formula	symmetry	theory	a-axis length [Å]	lattice parameter c [Å]
HgZnSSe	R3m	DFT-r2SCAN	4.053	20.46